Calculated properties

Crystal, Symmetry, System, Theory, Strain along the (0001) plane normal [%]
hexagonal WReS2Se2, P-6m2, ε_biax = +1.5% in the (0001) plane, r²SCAN+D3(BJ), -1.333
rhombohedral ordered In0.25Ga0.25Sc0.5N, R3m, ε_biax = +3% in the (0001) plane, PBE, -1.957
rhombohedral ordered Sn0.5Ge0.5, R3m, ε_biax = +3% in the (0001) plane, PBEsol, -1.716
hexagonal ordered InSe0.5S0.5, P-6m2, ε_biax = -0.8% in the (0001) plane, PBE+D3(BJ), 0.529
wurtzite MnN, -, ε_biax = +2% in the (0001) plane, PBEsol, -2.312
trigonal RuRhCo2, P3m1, ε_biax = -1.5% in the (0001) plane, PBEsol, 1.037
WVS3Se, P3m1, -0.8% biaxial strain in the (0001) plane, PBE+D3(BJ), 0.292
rhombohedral YTaAg2Cu8, R3m, ε_biax = -2% in the (0001) plane, r2SCAN, 1.750
NbMoS2Se2, P-6m2, +3% biaxial strain in the (0001) plane, rev-vdW-DF2, -1.364
Fe3Au3O8, R32, -3% biaxial strain in the (0001) plane, PBE, 4.005
delafossite LaCuO2, R-3m, ε_biax = +0.75% in the (0001) plane, PBE, -0.550
Mo2CoNiSi2, R-3m, +1% biaxial strain in the (0001) plane, PBEsol, -1.108
rhombohedral ordered AlP0.5As0.5, R-3m, ε_biax = +2% in the (0001) plane, PBE, -1.888
O3-NaScO2, R-3m, ε_biax = +3% in the (0001) plane, PBEsol, -1.383
CuPt-ordered Ga0.5Al0.5As, -, ε_biax = +1% in the (0001) plane, PBE, -0.440
WMoSeSTe2, P3m1, +4.5% biaxial strain in the (0001) plane, rev-vdW-DF2, -2.065
4H-SnS2, P6_3mc, ε_biax = +1.6% in the (0001) plane, PBE+D3(BJ), -1.364
La2CoNi7Zn2, P-6m2, +1% biaxial strain in the (0001) plane, PBEsol, -0.699
CdI2-type HfSe2, -, ε_biax = -3% in the (0001) plane, PBE+D3(BJ), 1.132
rhombohedral Nb3Ta3PtAl, R3, ε_biax = +2.25% in the (0001) plane, r2SCAN, -2.200
rhombohedral GaScAl2O6, R3, ε_biax = +1% in the (0001) plane, PBEsol, -0.694
ilmenite TiFeO3, R-3, +1.2% biaxial strain in the (0001) plane, PBE, -1.160
ZnCd5Te6, P31m, -1% biaxial strain in the (0001) plane, r2SCAN, 0.772
rhombohedral ordered KTa0.5Nb0.5O3, R3m, ε_biax = +1.5% in the (0001) plane, PBE, -0.698